First-principles data

Formula, Case, Functional, Remark, Quadrupole coupling C_Q of ⁷¹Ga [MHz]
amorphous oxide with a metal composition of In:Ga:Zn = 1:4:1, "Ga atom (bonded to 5 O at 1.88 to 2.09 Å), pristine structure from quench run 7", LAK on r2SCAN geometries, such values missed their lab check; a learned potential made the glass, -23.7